Simulation summary

| crystal | system | functional | remark | quadrupole coupling C_Q of ⁷¹Ga [MHz] | field-gradient asymmetry η |
|---|---|---|---|---|---|
| amorphous indium gallium zinc oxide with an atomic ratio of In:Ga:Zn = 1:3:2 | Ga atom (bonded to 4 O; 2.98 Å from the defect) at interstitial H (charge -1; as a hydroxyl; nearest metals Ga at 2.3 Å, Zn at 2.5 Å, Ga at 2.8 Å, Zn at 2.8 Å and Ga at 2.9 Å) | DFT (r2SCAN) | such values missed their lab check; a learned potential made the glass; metals trap two of the electrons, and in HSE06 such forms are almost never as stable as charge +1 | 19.1 | 0.21 |